Computed values

melt-quenched amorphous Sb0.6Se0.35As0.05 / r²SCAN+rVV10 (remark: a learned potential made the glass; this method failed its lab check; its conductivities tend to be low) / Allen-Feldman thermal conductivity at 100 K 0.164 W/mK / Allen-Feldman thermal conductivity at 150 K 0.173 W/mK / Allen-Feldman thermal conductivity at 200 K 0.176 W/mK / Allen-Feldman thermal conductivity at 250 K 0.178 W/mK / Allen-Feldman thermal conductivity at 400 K 0.179 W/mK / Allen-Feldman thermal conductivity at 500 K 0.180 W/mK
amorphous Hf61Zr21La18 oxide / r²SCAN+rVV10 (remark: a learned potential made the glass) / high-frequency dielectric constant 4.42 / static dielectric constant κ 24.2